Simulation summary

- tetragonal In1 La2 Ni2 (P4/mbm): r²SCAN E_f -0.4 eV/atom
- tetragonal B4 Ce1 Os4 (P42/n): r²SCAN computed band gap 0.1 eV
- rhombohedral C5 Ti3 W2 (R-3m), no spin: r²SCAN E_f -0.7 eV/atom
- orthorhombic Cs1 Cu1 O1 (Cmcm): r²SCAN+rVV10 E_f -1.1 eV/atom
- triclinic sodium rhenate(VII) (P-1): GGA-PBE E_f -1.9 eV/atom [expt.: NaReO4 (I41/a): formation enthalpy = -1.803 eV/atom (298 K)]
- trigonal cesium hexafluororhenate(IV) (P-3m1): a test of r²SCAN+rVV10's magnetic order (no splitting calculated) HSE06 mean altermagnetic band splitting 0.000 eV
- CaVHO2 (I4/mcm): HSE net magnetization 0.0 μ_B/atom
- monoclinic La2 Mg1 O6 Tc1 (P21/c): r²SCAN mass per unit volume 6.57 g/cm3, decomposition energy ΔEd (compound minus competing phases) -55 meV atom⁻¹, cohesive energy Ec 6.34 eV/atom
- triclinic Fe1 Mn1 O8 Re2 (P-1): r²SCAN+U E_f -1.8 eV/atom
- orthorhombic Ge1 Ir1 Li1 (Fdd2): r²SCAN net magnetization 0.0 μ_B/atom
- tetragonal Ni1 Y1 (I41/amd): r²SCAN modulus of rigidity (G) 22 GPa, Young's modulus E 61 GPa
- hexagonal Al1 B1 Ca1 O4 (P-6): HSE computed Eg (direct) 6.41 eV